| formula | space group | case | experiment | method | remark | result |
|---|---|---|---|---|---|---|
| MgCu₂SiTe₄ | I4̄2m, No. 121 | - | - | PET-OMat-S+D3(BJ) (machine-learned potential) | - | elastic stiffness c44 27.30 GPa; ν (Hill average) 0.347; polycrystalline longitudinal sound velocity 3.855 km/s; transverse elastic wave velocity in the polycrystal 1.868 km/s; Debye temperature from elastic constants 208.2 K |
| Mn3Co4Ge | P4/mmm | - | - | r²SCAN | - | cell parameter a 5.673 Å; lattice parameter c 2.882 Å; theoretical density 8.472 g/cc; ⟨d_NN⟩ 2.461 Å |
| Li3CoC4 | Immm | - | - | SevenNet-0 (machine-learned potential) | without LO-TO splitting | highest Γ-point phonon frequency 1620 1/cm |
| lithium silver gallium selenide (LiAgGa₂Se₄) | I4̄, No. 82 | - | - | r²SCAN | - | V/N 24.1 Å^3/atom |
| BaIrGa2 | P63/mmc | - | - | SevenNet-0 (machine-learned potential) | without LO-TO splitting | highest Γ-point phonon frequency 168 1/cm |
| PtAu4Ag4 | I4/mmm | - | - | PBEsol | - | computed E_g 0.00 eV |
| thallium cadmium chromium bromide (TlCdCrBr₆) | P312, No. 149 | - | - | PBEsol | - | maximum local spin moment 2.877 μ_B; magnetocrystalline anisotropy energy E_MCA (positive favors an easy axis) -0.004 meV/atom; K_u -0.021 MJ/m³; orbital moment m_orb of the most strongly magnetic element 0.016 μ_B |
| YSc2InN4 | Cm | - | - | PBEsol | - | computed E_g 0.91 eV |
| rubidium potassium cadmium telluride (RbKCdTe) | F4̄3m, No. 216 | - | - | PET-MAD-S 1.6 (machine-learned potential) | - | formation energy -0.74 eV per atom |
| Pt-Ag-Cu-Al compound PtAgCuAl | Pmmm, No. 47 | under +1.5% shear between [010] and [100] | - | LDA | - | electronic density of states near the Fermi level (within about 0.2 eV) 0.367 states/eV per atom; mean magnitude of the group velocity on the Fermi surface 7.080 10⁵ m/s; strain energy 1.093 meV/atom; τ 1.629 GPa |
| sodium silver aluminum chloride (NaAg₂AlCl₆) | R3, No. 146 | biaxially strained by +0.8% in the (101̄0) plane | - | r²SCAN | - | electron effective mass m* 0.37 m₀ |
| BaCaMg4P4 | Cmme | - | - | HSE06 | - | theoretical density 2.916 g/cc; ⟨d_NN⟩ 2.703 Å; cell parameter a 5.881 Å; cell parameter along the b axis 13.13 Å; lattice parameter c 11.75 Å; mean bond length between the P site and its 4 nearest neighbours 2.570 Å |
| CoRhAs2 | P-3m1 | - | - | PET-OMat-S (machine-learned potential) | - | formation energy -0.32 eV per atom |
| ordered SnAs₀.₅P₀.₅ | Amm2, No. 38 | - | - | r²SCAN | - | formation energy -0.03 eV per atom |
| Li3AcAs2 | P-3m1 | - | - | PBEsol | doubtful | direction-averaged optical dielectric constant 13.30; polarization-averaged long-wavelength refractive index 3.647 |
| chalcopyrite CuGaTe2 | I-42d | +3% uniaxial strain along [100] | - | LDA | - | V/N 26.1 Å^3/atom |
| B₇Bi₃As₂Sb₂ | R3m, No. 160 | - | - | TASK | - | electron effective mass m* 0.17 m₀ |
| SrRuFeO6 | P-31c | -1.5% biaxial strain in the (0001) plane | - | M05 | doubtful | maximum local spin moment 2.700 μ_B |
| ordered Al₀.₇₅Ga₀.₂₅GeSe | Pm, No. 6 | - | - | HSE06+D3 | - | V/N 24.3 Å^3/atom |
| NaB₆C | Amm2, No. 38 | - | - | r²SCAN | - | V/N 8.0 Å^3/atom |
| strontium calcium bromide (Sr₂CaBr₆) | C2/m, No. 12 | -0.75% uniaxial deformation along [001] | - | rev-vdW-DF2 | - | strain energy 0.196 meV/atom; σ (uniaxial, tension positive) -0.241 GPa |
| Cu₃SbSe₄ | Pmm2, No. 25 | - | Cu3SbSe4 (stannite type, I-42m): band gap 0.3 eV (298 K) | PBEsol | - | computed E_g 0.00 eV |
| YScNb3C4 | Cm | +1.2% biaxial strain in the (001) plane | - | HSE06 | - | electronic density of states near the Fermi level (within about 0.2 eV) 0.263 states/eV per atom; strain energy 5.422 meV/atom; mean in-plane stress σ_∥ (positive = tensile) 5.330 GPa |
| Ca-Ag-In compound Ca₃Ag₂In | P4/mmm, No. 123 | - | - | HISS | - | compression modulus 34 GPa |